Calculated properties

Crystal & Theory & Remark & Thermochemical threshold energy at 0 K [eV] \\
\hline
gas-phase dissociative ionization e⁻ + FeCp(OH) → Fe(OH)⁺ + Cp + 2 e⁻ & PBE0-D3(BJ)//ωB97X-D3(BJ) & not checked against measurements & 11.15 \\